rhombohedral Ag$_{3}$Au$_{3}$Sn$_{2}$ (R3m, No. 160) by SevenNet-l3i5 (machine-learned potential) -> V/N 19.8 Å³/atom
trigonal TiNbC (P3m1, No. 156) by PET-OMAD-S (machine-learned potential) -> V/N 13.3 Å³/atom
trigonal TiWCN (P3m1, No. 156), ε_[0001] = -1%, uniaxial by DFT (PBEsol) -> V/N 10.0 Å³/atom
trigonal Sr$_{5}$Cr$_{5}$O$_{14}$ (P$\bar{3}$m1, No. 164) by PBE+U -> V/N 13.6 Å³/atom